Computed values

Crystal  Symmetry  Functional  Result
Mg4Pt7Ge6  Im-3m  r2SCAN meta-GGA  density of states at the Fermi energy 0.24 per eV per atom
Ba2Pd2Cu15  R-3m  r2SCAN meta-GGA  mean Ba Bader volume 22.7 Å³; mean Pd Bader volume 16.4 Å³; mean Cu Bader volume 13.8 Å³
BaMg2PtIn  I4mm  r2SCAN meta-GGA  unscreened Drude plasma frequency ħω_p 4.79 eV; lowest plasmon energy ħω_pl 9.75 eV; −ε′/ε″ (633 nm) 0.80; total solar absorptance of an opaque surface 32 %; VLT (10 nm film) 39 %; spectral width of the hyperbolic regime 0.00 eV
BaMgAsF  P4/nmm  r2SCAN shifted to the HSE06 gap  n_⊥c (λ = 589 nm) 2.67; index of refraction along c at a wavelength of 589 nm 2.55
LaPt4GaAl2  R-3m  r2SCAN meta-GGA  number of 5d electrons per lanthanum atom in filled states 2.0; normalized first moment of the occupied La 5d projected density of states about E_F -2.38 eV; number of 4f electrons per lanthanum atom in filled states 0.2; normalized first moment of the occupied La 4f projected density of states about E_F -1.88 eV; number of 5d electrons per platinum atom in filled states 9.0; normalized first moment of the occupied Pt 5d projected density of states about E_F -3.86 eV
Hf6NiRh5  Immm  r2SCAN meta-GGA  absorption cross section per particle volume (C_abs/V) for a small sphere immersed in water, 400 to 700 nm 20 μm²/μm³; absorption cross section per particle volume (C_abs/V) for a small sphere immersed in water, 700 to 1350 nm 6.2 μm²/μm³
Sr2PtZn  P21/m  r2SCAN meta-GGA  interband imaginary permittivity ε″ at 0.5 eV 34; interband imaginary permittivity ε″ at 0.75 eV 32; interband imaginary permittivity ε″ at 1 eV 24; interband imaginary permittivity ε″ at 1.25 eV 17; interband imaginary permittivity ε″ at 1.5 eV 13; interband imaginary permittivity ε″ at 2 eV 12
Ge4SiSe6  Cc  r2SCAN+rVV10  V_zz at the Si nucleus -1.73 ×10²¹ V/m²; η_Q(Si) 0.27